DFT results

Formula	System	Functional	Remark	ΔE(O_i) relative to the most stable O state there [eV]
O diffusion along the coincidence interface of Ir(111) with Ti-terminated TiN(111)	matched at 16:13 surface cells, rotated by 13.9°, TiN strained by 0.8% and 0.8%	RPBE	the same calculation in r2SCAN missed its lab check; an idealized interface	0.00